Calculated properties

crystal	space group	system	method	remark	result
InGd₃N	Pm3̄m, no. 221	(2 1 1) slab	DFT (r2SCAN)	-	work function 2.69 eV
Mg₄CsP₃	P4/mmm, no. 123	-	HSEsol	without LO-TO splitting	highest zone-center phonon frequency 368 cm⁻¹